First-principles data

Crystal & System & Functional & Remark & Shortest bond length Ni-Al [Å] & Longest bond length Ni-Al [Å] & Shortest bond length Ni-Ni [Å] & Longest bond length Ni-Ni [Å] & Bond length Ni-W (to the adsorbate) [Å] \\
\hline
clean NiAl(110) & surface Ni atom (bonded to 6 Al and 3 Ni, and to W of the adsorbate; 0.3 Å below the adsorbate-free surface's top heavy atom) beside intact adsorbed WF6, coverage 1.08 per nm² & r²SCAN+rVV10 & partly dissociated, with a bond stretched by over 18%; may be in another magnetic state; at best metastable, as a reacted form is lower & 2.28 & 2.60 & 2.66 & 2.67 & 2.41 \\